1. H at a Σ = 11 (113)[1$\bar{1}$0] symmetric tilt GB in body-centred cubic Mo, 1 solute atom per 0.99 nm²: r²SCAN (remark: this method missed its lab check) lowest segregation energy, referenced to an interstitial site in bulk Mo (negative values favour segregation) -0.93 eV
2. N at the coincidence interface of Mo(110) with N-terminated TiN(111), area per solute 0.98 nm², supercell with 14:13 surface cells, rotation angle 0.8°, in-plane strains in TiN of 0.2% and -2.7%: GGA-PBEsol (remark: not checked against measurements; an idealized interface, with no sites tried inside the TiN) lowest segregation energy, referenced to an interstitial site in bulk Mo (negative values favour segregation) -1.69 eV